compound  case  theory  remark  isotropic hyperfine interaction with the ²⁹Si nucleus [MHz]  ²⁹Si dipolar hyperfine coupling T (A∥ = a_iso + 2T) [MHz]
silicon  interstitial niobium atom, charge +1, spin 1, about C3v symmetry, nucleus: Si with 4 Si at 2.35 to 2.36 Å, 5.95 Å from the atom with the most spin, mean of 6 alike  DD-PBE0 on HSE06 geometries  sensitive to the k-mesh; the isotropic part lacks core polarization  -3.75  -0.59
4H-silicon carbide  defect pair of a substitutional chlorine impurity at the carbon site and an interstitial oxygen atom, 4H polytype, charge 0, spin 1/2, on the quasi-cubic site of C, about Cs symmetry, nucleus: Si with 4 C at 1.90 to 1.91 Å, 3.38 Å from the atom with the most spin  DD-PBE0 on HSE06 geometries  the isotropic part lacks core polarization  -54.3  -2.22